Task: estimate the DFT (r2SCAN) result for α-cristobalite SiO2 [P41212].
Answer: electron band mass 0.54 mₑ
Experiment gives SiO2 (amorphous) an electron mass of 0.5 m_e (film, tunnelling effective mass, thermally grown thin oxide, Fowler-Nordheim tunnelling).

Q: What does r2SCAN+rVV10 give for Mn2SbI [R-3m]?
A: The electron band mass is 0.32 mₑ.

Q: What does DFT (r2SCAN) give for SnS [#12]?
A: The electron band mass is 0.20 mₑ.
Experimentally, SnS (orthorhombic, Pnma) has an electron mass of 0.45 m_e (density-of-states).

Task: estimate the r2SCAN+U result for Tl2MnVI6 [#148].
Answer: electron band mass 0.96 mₑ

Task: estimate the DFT (r2SCAN) result for AgBiS2 [#166].
Answer: electron band mass 0.28 mₑ

Q: What does DFT (r2SCAN) give for 12R-PbI2?
A: The electron band mass is 0.39 mₑ.

Q: What does DFT (r2SCAN) give for galenobismutite (PbBi2S4)?
A: The electron band mass is 0.53 mₑ.

Q: What does DFT (r2SCAN) give for NaLi2Zn3Sb3 [#156]?
A: The electron band mass is 0.15 mₑ.

Q: What does DFT (r2SCAN) give for CaCu2O2 [I41/amd]?
A: The electron band mass is 0.28 mₑ.

Task: estimate the r2SCAN+rVV10 result for MnPS3 [#12].
Answer: electron band mass 1.18 mₑ

Q: What does DFT (r2SCAN) give for ScTeCl [Cmcm]?
A: The electron band mass is 0.94 mₑ.

Q: What does r2SCAN+U+rVV10 give for Tl2MnVCl6 [#225]?
A: The electron band mass is 0.79 mₑ.

Q: What does r2SCAN+D4 give for BiHgO2Br [#11]?
A: The electron band mass is 0.83 mₑ.

Task: estimate the DFT (r2SCAN) result for LiGaN [#164].
Answer: electron band mass 0.39 mₑ

Task: estimate the r2SCAN+rVV10 result for RbAuI3 [#12].
Answer: electron band mass 0.24 mₑ

Q: What does r2SCAN+rVV10 give for Mn3As2 [#72]?
A: The electron band mass is 1.58 mₑ.

Q: What does DFT (r2SCAN) give for zinc-blende CoO [F-43m]?
A: The electron band mass is 0.44 mₑ.

Task: estimate the DFT (r2SCAN) result for Cs2P3 [Fmmm].
Answer: electron band mass 0.67 mₑ

Task: estimate the r2SCAN+rVV10 result for Tl2PtSiSe4 [#140].
Answer: electron band mass 0.41 mₑ

Task: estimate the r2SCAN+rVV10 result for HfTiSeS5 [#6].
Answer: electron band mass 0.28 mₑ

Task: estimate the r2SCAN, without spin-orbit coupling result for ZrSe2S [#11].
Answer: electron band mass 0.28 mₑ

Q: What does r2SCAN+rVV10 give for GaSe [#12]?
A: The electron band mass is 0.31 mₑ.
Experiment gives GaSe (phase not stated) an electron mass of 0.17 m_e (in the basal plane, direct-gap conduction band minimum).

Q: What does r2SCAN+rVV10 give for InSiHS [Pmn21]?
A: The electron band mass is 0.38 mₑ.

Q: What does r2SCAN+rVV10 give for Tl2SeO3 [#147]?
A: The electron band mass is 0.79 mₑ.